First-principles data

We ran rev-vdW-DF2 on CHCHCCH2O(ads) on Ru(10-11) and found that its shortest bond from adsorbate C to surface Ru is 2.04 Å, its shortest bond from adsorbate O to surface Ru is 2.07 Å, its longest C-H bond length within the adsorbate is 1.11 Å, its longest C-C bond length within the adsorbate is 1.51 Å and its C-O bond length within the adsorbate is 1.44 Å.